{"compound": "ZrSn4S7Se3", "space_group": "P3m1", "system": "selenium-site arsenic (AsSe) (site 1 of 3), site fraction 1/9", "method": "vdW-DF-cx", "remark": "doubtful: it includes the strain energy of another functional's geometry", "substitution energy [eV]": 1.57}
{"compound": "Ba3W2O9", "space_group": "R-3m", "system": "barium-site strontium (SrBa) (site 1 of 2), site fraction 1/12", "method": "PET-OMAD-S+D3(BJ) (machine-learned potential)", "substitution energy [eV]": -0.11}
{"compound": "SnS2", "space_group": "I41/amd", "system": "tin-site tantalum (TaSn), site fraction 1/8", "method": "HSE06", "remark": "doubtful: it includes the strain energy of another functional's geometry", "substitution energy [eV]": -1.36}
{"compound": "Au5Ag2Zn5", "space_group": "C2/m", "system": "gold-site palladium (PdAu) (next to 4 Ag, 2 Au and 6 Zn), site fraction 1/15", "method": "r²SCAN", "substitution energy [eV]": -0.60}
{"compound": "Heusler TiCo2Al", "space_group": "Fm-3m", "system": "Rh substituting for Co, 1 in 16", "method": "PBEsol", "substitution energy [eV]": -0.58}
{"compound": "U2RhC2", "space_group": "I4/mmm", "system": "carbon-site boron (BC), site fraction 1/10", "method": "BEEF-vdW", "remark": "doubtful: it includes the strain energy of another functional's geometry", "substitution energy [eV]": 0.94}
{"compound": "Ta2NbW4", "space_group": "Cm", "system": "tantalum-site hafnium (HfTa) (8-fold site), site fraction 1/8", "method": "vdW-DF-cx", "remark": "doubtful: it includes the strain energy of another functional's geometry", "substitution energy [eV]": 0.62}
{"compound": "Mg2TiIr5B2", "space_group": "P4/mbm", "system": "titanium-site zirconium (ZrTi), site fraction 1/4", "method": "BEEF-vdW", "remark": "doubtful: it includes the strain energy of another functional's geometry", "substitution energy [eV]": 0.73}
{"compound": "TiNi4Cu3", "space_group": "Fmmm", "system": "titanium-site tantalum (TaTi), site fraction 1/4", "method": "HSE06", "substitution energy [eV]": 0.37}
{"compound": "Nb3Ni5Sb5", "space_group": "P1", "system": "niobium-site titanium (TiNb) (site 1 of 2), site fraction 1/6", "method": "r²SCAN", "substitution energy [eV]": -0.38}
{"compound": "half-Heusler TaCoSn", "space_group": "F-43m", "system": "tantalum-site molybdenum (MoTa), site fraction 1/8", "method": "r²SCAN", "substitution energy [eV]": 1.60}
{"compound": "Ta2V3Rh", "space_group": "P63/mmc", "system": "tantalum-site hafnium (Hf_Ta), site fraction 1/12", "method": "r²SCAN", "substitution energy [eV]": -0.11}